{"compound": "orthorhombic molybdenum iron boride (Mo2FeB2)", "space_group": "Immm, No. 71", "method": "r2SCAN meta-GGA", "bulk modulus [GPa]": 285}
{"compound": "monoclinic Ca2 Mg1 O6 Sb1", "space_group": "P2_1/c, No. 14", "method": "r2SCAN meta-GGA", "bulk modulus [GPa]": 133}
{"compound": "tetragonal Ca1 Pd2 Sb2", "space_group": "P4/nmm, No. 129", "method": "r2SCAN meta-GGA", "bulk modulus [GPa]": 86}
{"compound": "orthorhombic Ir1 Mo1 Ru1 W1", "space_group": "Pmmm, No. 47", "method": "r2SCAN meta-GGA", "bulk modulus [GPa]": 329}
{"compound": "NbCrP", "space_group": "Pnma", "method": "r2SCAN meta-GGA", "bulk modulus [GPa]": 213}
{"compound": "Sc5HfZn4", "space_group": "P4/mmm", "method": "r2SCAN meta-GGA", "bulk modulus [GPa]": 82}
{"compound": "Sr2AlWO6", "space_group": "I4/mmm", "method": "r2SCAN+U", "bulk modulus [GPa]": 187}
{"compound": "CaZrPt", "space_group": "P4/nmm", "method": "r2SCAN meta-GGA", "bulk modulus [GPa]": 72}
{"compound": "delafossite AgScO2", "method": "r2SCAN meta-GGA", "bulk modulus [GPa]": 137}
{"compound": "monoclinic Au2 La3 Ni2", "space_group": "C2/m, No. 12", "method": "r2SCAN meta-GGA", "bulk modulus [GPa]": 73}
{"compound": "rhombohedral As8 Te9", "space_group": "R-3m, No. 166", "method": "r2SCAN+rVV10", "bulk modulus [GPa]": 38}
{"compound": "C14 LuMg2", "space_group": "P6_3/mmc, No. 194", "method": "r2SCAN meta-GGA", "bulk modulus [GPa]": 48}
{"compound": "trigonal Se1 Sr3 Te2", "space_group": "P-3m1, No. 164", "method": "r2SCAN+rVV10", "bulk modulus [GPa]": 40}
{"compound": "monoclinic Ba2 Ca1 In2 P4", "space_group": "C2/m, No. 12", "method": "r2SCAN+rVV10", "bulk modulus [GPa]": 49}
{"compound": "Y2RhGa", "space_group": "P4/mmm", "method": "r2SCAN meta-GGA", "bulk modulus [GPa]": 88}
{"compound": "Sr3Ni4Zn4", "space_group": "I-43m", "method": "r2SCAN meta-GGA", "bulk modulus [GPa]": 68}